Calculated properties

Crystal & Space group & Method & net magnetization [μB/atom] \\
\hline
Ag5Mg2Li5 & C2/m & r2SCAN meta-GGA & 0.00 \\